formula, theory, remark, log10 of the forward rate constant in s⁻¹ (200 °C), log10 of the forward rate constant in s⁻¹ (300 °C), log10 of the forward rate constant in s⁻¹ (400 °C), "log10 of the backward rate constant in s⁻¹ (300 °C, per site at unit coverages)"
the reaction CNC(CH3)NC* → CH3CNC* + CN* on Ru(0001), harmonic transition-state theory on optB88-vdW//rev-vdW-DF2, the same calculation in rev-vdW-DF2 missed its lab check on barriers, -2.9, -0.3, 1.6, 3.8
elementary step Al(CH3)3Cl* + * → Al(CH3)2Cl* + CH3* on Mo(111), harmonic transition-state theory on rev-vdW-DF2, this method missed its lab check on barriers, 12.3, 12.4, 12.4, -0.4